{"formula": "Si(111)-H (one H per top Si atom) with F substituted for H at 5.2 nm⁻²", "case": "one impact of a neutral 25 eV Ar atom, perpendicular incidence, path 1.28 Å from F lying 1.6 Å above the top and 1.25 Å from Si lying 0.1 Å below the top, slab temperature 0 K", "xc": "r2SCAN molecular dynamics", "remark": "not checked against measurements; an atom ended towards the impact's periodic image; one trajectory, not a mean", "relaxed depth d of the Ar that remains, measured down from the host's highest atom [Å]": 1.5, "distance from the Ar that stays to the nearest Si atom (after relaxing) [Å]": 2.53, "N_broken, slab bonds still broken between remaining atoms after relaxing": 2, "bond formation count in the slab between the remaining atoms, after relaxing": 1}